r2SCAN meta-GGA predicts that Be-doped GaAlAs2 (P-4m2, 3.12% of Ga sites substituted, 3.4×10²⁰ cm⁻³) (ordered alloy, periodic array of neutral dopants, at the undoped r2SCAN lattice, no spin-orbit coupling) (remark: not checked against measurements) has a change in VBM energy due to doping, with the host atom cores as reference of 0.033 eV, a spectral weight retained by the valence band edge of 99 %, a beryllium character of the valence band edge of 0.4 %, a conduction-band shift ΔE_c relative to the undoped crystal, aligned at the host cores of 0.039 eV, a spectral weight retained by the conduction band edge of 98 % and a percentage contribution of beryllium to the conduction band minimum (CBM) of 0.2 %.

r2SCAN meta-GGA predicts that Mg migration by the interstitial mechanism in Ta2C (space group P-3m1) (remark: not checked against measurements) has an E_m in the (001) plane of 3.20 eV, an upper bound on the migration barrier for three-dimensional diffusion of 4.58 eV and a dissolution energy of Mg at the rate-limiting saddle point (reference: bulk magnesium) of 10.52 eV.

r²SCAN molecular dynamics predicts that the recoil ejection of Al from the surface of α-phase Al2O3(0001), bare (kick 50° from the outward normal at a random open azimuth to the Al atom, which has 3 Al-O bonds to the surface and is outermost, 1.37 nm² cell at 0 K, one trajectory after a recoil of 24.06 eV) has a ΔPE at 6.42 fs of 4.16 eV, a ΔPE at 11.98 fs of 6.08 eV, a ΔPE at 18.84 fs of 9.44 eV, a ΔPE at 26.41 fs of 11.31 eV, a ΔPE at 35.58 fs of 12.98 eV and a ΔPE at 45.47 fs of 14.03 eV.

r²SCAN molecular dynamics gives the recoil ejection of GeH from the surface of Ge(100)-(2×1):SH,H (one SH and one H per dimer, same-side SH ordering along the row) (kick along the outward normal to the group GeH as a whole, which has 3 Ge-Ge bonds to the surface and whose Ge lies 2.34 Å below the highest atom, 1.28 nm² cell at 0 K, one trajectory after a recoil of 7.901 eV) a maximum retarding force on the recoiling GeH fragment of 4.01 eV/Å, an increase in GeH height at maximum force F_max of 1.08 Å, an outgoing polar angle θ_out of GeH at the point of escape of 39 degrees, a surface-parallel component of the GeH translational energy at escape of 0.38 eV, an E_kin (rot. + vib.) of the outgoing GeH as it escapes the surface of 0.33 eV and a kinetic energy of the substrate when the GeH group clears the surface of 0.60 eV.

PBEsol on HSE06 geometries predicts that a Mg dopant on a Hf site paired with a N dopant on an O site in m-HfO2 (charge 0, spin 1/2, on the O site with 3 Hf at a mean 2.08 Å, about C1 symmetry, nucleus: Mg with 6 O at 2.01 to 2.29 Å and 1 N at 2.37 Å, part of the defect, 2.37 Å from the atom with the most spin) has a C_Q(²⁵Mg) of 5.15 MHz and an integrated spin magnetization in the atom's Voronoi volume of 0.015 electrons.

DFT (PBEsol) predicts that O diffusion along the Σ11 (113)[1-10] symmetric tilt grain boundary in bcc Mo (remark: the same calculation in r2SCAN missed its lab check) has an Arrhenius activation energy for diffusion along [1-10], including any point-defect formation term of 0.65 eV and an Arrhenius activation energy for diffusion along [33-2], including any point-defect formation term of 2.80 eV.

r²SCAN with a full core hole gives an O atom (of a hydroxyl; neighbours In at 2.22 Å (which has 5 O), In at 2.30 Å (6 O), In at 2.38 Å (6 O); H at 0.980 Å; 0.98 Å from the defect) at interstitial H (charge +1; as a hydroxyl; nearest metals In at 2.4 Å, In at 2.6 Å, In at 2.7 Å, In at 2.9 Å and In at 3.0 Å) in amorphous form of In2O3 (1 eV broadening, energy scale calibrated to ZnO's measured peak) (remark: not checked against measurements; a learned potential made the glass) an O K-edge absorption cross section at the 1st of 2 peaks of 1.11 Mb and an oxygen K-edge photoabsorption cross section at peak 2 of 2 of 0.38 Mb.

rev-vdW-DF2 predicts that the band of the Ga-O stretch of OH bonded to Ga (mixed with the motion of the slab's own bonds; the higher in wavenumber of 2 such; one mode per cell) at the reacting site after the step O-H* + AlMe3 → O-AlMe2* + CH4 on amorphous InGaZnO4 with 6.9 OH per nm² (1.2 nm² cell) (remark: not checked against measurements; one small patch, and a learned potential made the glass; the product may have lower forms) has an IR intensity per cell from the dynamic dipole normal to the surface of 17 km/mol.

HISS predicts that oxygen vacancy (V_O) close to the interface between amorphous La2O3 and amorphous HfO2 (3.2 Å into the amorphous HfO2 from interface 2, at a site bonded to 3 Hf) (remark: one site in one model; a metastable level in HSE06; not converged with the cell's size; a lower structure may be missing; the same calculation in HSE06 missed its lab check) has an ε(+2/+1) − E_VBM, a-La2O3 of 4.01 eV.

r2SCAN meta-GGA predicts that a Sn dopant on a N site in Ta4N3 (space group I4/mmm) (vacancy-ordered rock-salt structure, the lowest of the inequivalent sites) has a QTAIM atomic charge q(Sn) of -1.06 e, a Sn magnetic moment of 0 Bohr magnetons, a trace of the relaxation volume tensor of 21.3 Å^3, a minimum Sn-Ta distance of 2.50 Å and a minimum Sn-N distance of 3.10 Å.

r²SCAN with semicore states gives an O atom (bonded to 1 In and 2 Ga at 1.82 to 2.12 Å) in amorphous In-Ga oxide (In:Ga = 1:2) (defect-free, quenched sample 3) (remark: such values missed their lab check; a learned potential made the glass) a nuclear quadrupole coupling constant C_Q of ¹⁷O of 4.02 MHz.

r2SCAN meta-GGA predicts that interstitial Fe in Ti2N (space group P42/mnm) (remark: not checked against measurements) has an E_sol(Fe) vs. bulk Fe of 3.82 eV.

r2SCAN meta-GGA predicts that a Ga atom (bonded to 4 O; 3.27 Å from the defect) at an O vacancy holding one H (charge -1; as H on metal; the missing O was bonded to 3 Ga; nearest metals Ga at 1.7 Å, Ga at 1.9 Å, Ga at 2.1 Å, Ga at 3.1 Å and Ga at 3.3 Å) in amorphous Ga2O3 (remark: such values missed their lab check; a learned potential made the glass; metals trap two of the electrons; includes a lasting rearrangement of the glass; the sign means little, as η is near 1) has a ⁷¹Ga quadrupole coupling C_Q (eQV_zz/h) of 16.6 MHz and a quadrupolar asymmetry of 0.92.

rev-vdW-DF2 gives a 2-atom Au cluster on monolayer MoTe2 (unreacted with the surface) (remark: the same calculation in r2SCAN+rVV10 missed its lab check) a relative energy of the upright or heaped isomer with respect to the flat-lying isomer of -0.12 eV.

r²SCAN ΔSCF on r²SCAN+rVV10 geometries gives a C atom (bonded to 3 H and C; 3.6 Å above the adsorbate-free surface's top heavy atom) of intact adsorbed AlEt3 on surface of dried amorphous SiO2, with exposed Si atoms under strain and 1.4 free OH per square nanometre (coverage 0.69 per nm²) (remark: its lab check passed, but had no case like this; one small patch, and a learned potential made the glass; the surface is metastable, as it has a lower form; at best metastable, as a reacted form is lower) a BE(C 1s) relative to E_vac of the surface prior to adsorption (single-line experimental calibration) of 289.53 eV.

r²SCAN+rVV10 gives the band of the O-H stretch of OH bonded to Al (one mode per cell) on AlN(0001) with H2O on one quarter of the topmost Al atoms and OH on all the others (1.0 nm² cell) (remark: the slab has an unscreened polarization field; noisy force constants) a harmonic wavenumber of 3796 cm⁻¹, an anharmonic frequency (Morse estimate) of 3609 cm⁻¹ and a harmonic vibrational frequency upon H-to-D isotopic substitution of 2764 cm⁻¹.

rev-vdW-DF2 gives the reaction Zr(CH3)2Cp2* + H* → Zr(CH3)Cp2* + CH4* on Al-terminated D023-ZrAl3(110) (remark: this method puts whole depositions too far uphill) an energy of reaction with all species adsorbed separately of -0.92 eV.

rev-vdW-DF2 gives HCOO on Ru(0001) with 1.3 cod nm⁻² preadsorbed (1.59 nm² cell, cod: 1,5-cyclooctadiene) (remark: this method missed its lab check on clean surfaces) a ΔE_f (vs. H2O(g), CH4(g), H2(g)) of 0.65 eV.

PBE0-D3(BJ)/SMD//B3LYP-D4 gives the aqueous cleavage of the Si-O bond of Si(OSiH3)2(O⁻)-OSiH3 (a cluster model of SiO2 in an alkali) by OH⁻ (3 further explicit waters, etchant at 1 mol/L, associative path) (remark: this method missed its lab check; continuum solvation is poor at so high a charge) a ΔG‡(25 °C, largest rise from reactants or any earlier minimum) of 81.1 kJ mol⁻¹ and a log10 of the Eyring rate constant per bond (s⁻¹) at 25 °C and 1 M etchant of -1.4.

PBEsol on rescaled r²SCAN geometries predicts that cleavage fracture on a (111) plane decorated with Au_Rh substitutional defects in Rh (space group Fm-3m) (4.0 Au per nm² or 1 per 4 primitive cells of the plane, neutral cell, cut between atomic planes 2.19 Å apart) (remark: the same calculation in r2SCAN missed its lab check; may be of another magnetic state) has a relaxed ΔW_sep per Au atom (bulk-to-surface E_seg, negative if embrittling) of -1.08 eV and a relative change in relaxed work of separation with respect to the pure crystal of -14.3 %.

r²SCAN ΔSCF on r²SCAN+rVV10 geometries predicts that a Si atom (in Cl2HSi; bonded to H and 2 Cl, and to O of the surface) of reacted SiHCl3 (split into Cl2HSi (on O) and Cl (on Zn)) on hydroxylated wurtzite ZnO(0001) (5.6 bridging OH/nm²) (coverage 0.92 per nm²) (remark: its lab check passed, but had no case like this; the slab has an unscreened polarization field; the slab's own field lowers the top's lines by roughly 0.2 eV against the substrate's; other products may be lower) has a BE(Si 2p3/2) relative to E_vac of the surface prior to adsorption (single-line experimental calibration) of 105.78 eV.

r²SCAN+rVV10 gives the reaction InCH3(g) + H* → InH(CH3)* (insertion in a surface bond) at a surface In atom on H/InN(0001) (H on three top atoms in four, 1.30 nm² cell) (remark: not checked against measurements) a pre-reaction adsorption energy, negative when bound of -2.39 eV.

optB88-vdW//rev-vdW-DF2 gives the elementary step Al(CH3CH(CH2)CH3)3I(ads) → Al(CH3CH(CH2)CH3)3(ads) + I(ads) on η2-CuAl(001) with Al/Cu termination, axes ordered b < c < a (remark: this method puts whole depositions too far uphill; a pose with a barely broken bond is lower) an energy of reaction with all species adsorbed separately of -0.31 eV.

r²SCAN+rVV10 predicts that the reaction Si-H* + Al(acac)3 → Si-Al(acac)2* + Hacac (ligand exchange on a hydrogen-ended surface) on H-terminated Si(100)-(2×1) with one H per dimer atom (1.18 nm² cell) has a post-reaction bond distance R(Al-Si) of the newly formed bond of 2.49 Å.

CCSD(T) with measured sublimation enthalpies and rev-vdW-DF2's formation energy of the solid predicts that the reaction WOCl4(g) + 5/2 Si2H6(g) → WSi2(s) + 2 SiCl2(g) + SiO(g) + 15/2 H2(g) has a ΔH_298K for the reaction of -0.15 eV.

collision-limit rate theory on ωB97M-V//ωB97X-D3(BJ) gives the vapor-phase ligand metathesis of ZrH3Cl with AlH3 giving ZrH4 and AlH2Cl (remark: not checked against measurements; no saddle was found, and the real rate may be far lower; the pair may be trapped as a complex) an upper bound on log10 k_HPL at 100 °C (k in cm³/molecule/s) of -17.7, an upper bound on log10 k_HPL at 200 °C (k in cm³/molecule/s) of -16.0, an upper bound on log10 k_HPL at 300 °C (k in cm³/molecule/s) of -14.8 and an upper bound on log10 k_HPL at 400 °C (k in cm³/molecule/s) of -14.0.

HSE06 hybrid DFT gives interstitial C near the interface of nitrided SiO2 on the polar faces of 4H-SiC (0.6 Å into the amorphous SiO2 from interface 2, the C face, (000-1), of 4H-SiC against nitrided SiO2, bonded to 1 C + 3 Si at charge +2, bonded to 1 C + 2 Si at charge -4, Fermi level at the VBM of 4H-SiC, against graphite) (remark: one site in one model; includes a wider rearrangement of the stack; the defect moves or rebonds away from this site; not checked against measurements) an E_form(q = -1) of 5.40 eV.

r2SCAN meta-GGA predicts that a B dopant on a Be site paired with a B dopant on a Be site in wurtzite BeO (charge -1, C1 symmetry, local vibrational mode: the only one, shared by the defect's B and B) (remark: its lab check passed, but had no case like this) has a harmonic isotope shift for ¹¹B → ¹⁰B at both B atoms of the defect of 53.3 cm⁻¹.

r²SCAN ΔSCF on r²SCAN+rVV10 geometries predicts that a C atom (in C6H17N2Si; bonded to 3 H and N; C-N 1.49 Å) of reacted SiMe2(NMe2)2 (split into C6H17N2Si (on N and Si) and H (on N)) on β-Si3N4 (0001) surface without adsorbates (coverage 0.67 per nm²) (remark: not checked against measurements; the surface is metastable, as it has a lower form; other products may be lower) has a carbon 1s core-level shift (CLS) vs. the C atom with 3 H and one N as nearest neighbours in the free SiMe2(NMe2)2 molecule of -0.37 eV, a C 1s BE shift (initial-state only, vs. C bound to 3 H and N in (Me2N)2SiMe2 gas) of 0.90 eV and a relaxation part of the C 1s BE shift with respect to C bonded to 3 H and one N in gas-phase BDMADMS of -1.27 eV.

HSE06 at r²SCAN's lattice predicts that a vacancy of O next to interstitial H in tetragonal SrTiO3 (space group I4/mcm) (charge +1, Cs but nearly C2v symmetry) (remark: the perfect host has unstable modes in r2SCAN; the H fills the vacancy) has a ⟨d(H–Ti)⟩ (defect H, 2 neighbors, 70-site cell, 1 k-point) of 2.063 Å.

RPBE//rev-vdW-DF2 predicts that Al(CH3)3(ads) on (Al,Co)-terminated CoAl(110) with CO(ads) already present at 6.6 nm⁻² (0.91 nm² cell) (remark: the same calculation in rev-vdW-DF2 missed its lab check on clean surfaces; an adsorbed state may be short-lived) has an adsorption energy E_ads (negative = bound) of 0.56 eV.

r2SCAN meta-GGA predicts that an O atom (bonded to 1 Ga and 3 Zn; 3.28 Å from the defect) at interstitial H (charge +1; as a hydroxyl; nearest metals Ga at 2.3 Å, Zn at 2.4 Å, Ga at 2.4 Å, Ga at 2.6 Å and Zn at 2.7 Å) in gallium zinc oxide (amorphous, 1 Ga per 2 Zn) (remark: such values missed their lab check; a learned potential made the glass) has a nuclear quadrupole coupling constant C_Q of ¹⁷O of 3.23 MHz and a quadrupolar asymmetry of 0.60.